Computed values

| Crystal | Symmetry | Case | Functional | V/N [Å³ per atom] |
|---|---|---|---|---|
| Mo3NbSc2 | R-3m, no. 166 | - | mBEEF | 18.4 |
| Al3AsN2 | I-4m2, no. 119 | +0.75% (001) biaxial strain | DFT-PBEsol | 13.7 |